{"formula": "Y2ScZn6Al6", "sg": "Fmmm", "case": "-2.4% uniaxial strain along [001]", "xc": "HSE", "calculated energy band gap [eV]": 0.0}
{"formula": "MoPt2Se6", "sg": "C2/m", "xc": "DFT-LDA", "total magnetic moment per atom [Bohr magnetons per atom]": 0.1}
{"formula": "KScBi2O6", "sg": "R3", "xc": "GGA-PBEsol", "elastic constant C13 [GPa]": 70.78, "elastic constant C33 [GPa]": 128.3, "elastic constant C44 [GPa]": 46.31, "isotropic Poisson ratio (VRH)": 0.319, "aggregate compressional wave velocity VP [km/s]": 4.995, "aggregate shear-wave velocity VS [km/s]": 2.573}
{"formula": "CoPt2Cu3", "sg": "Pmmm", "case": "(001) plane strained biaxially by +1.5%", "xc": "r2SCAN-L", "DOS near EF (about ±0.2 eV) [states/eV per atom]": 0.570, "DOS spin polarization near EF [%]": -36.93, "maximum local spin moment [μB]": 1.940}
{"formula": "Fe2Pd7", "sg": "Fmmm", "case": "antiferromagnetic order between adjacent (100) planes", "xc": "r²SCAN", "DOS near EF (about ±0.4 eV) [states/eV per atom]": 0.763, "maximum local spin moment [μB]": 3.495}
{"formula": "CH4N2O", "sg": "P2_12_12", "case": "at 0.5 GPa", "xc": "M06-SX", "electron effective mass [m0]": 0.83}
{"formula": "InGa5AsSb5", "sg": "P3m1", "xc": "r2SCAN-L", "atomic volume [Å³ per atom]": 29}
{"formula": "Bi2Sb4SeTe8", "sg": "P3m1", "case": "applied [1-100]–[11-20] shear of +4.5%", "xc": "PBE0", "calculated direct band gap [eV]": 0.909}